formula	system	method	remark	quadrupole coupling C_Q of ¹⁷O [MHz]
a-InGaZnO4 model prepared by cooling at 3 K/ps	O atom (bonded to 1 Ga and 3 Zn; 3.24 Å from the defect) at an O vacancy (charge +2; the missing O was bonded to 2 Ga and 1 Zn; nearest metals Ga at 1.9 Å, Zn at 1.9 Å, Ga at 2.0 Å, Zn at 3.2 Å and Zn at 3.3 Å)	HSE06 on r2SCAN geometries	such values missed their lab check; a learned potential made the glass	-3.70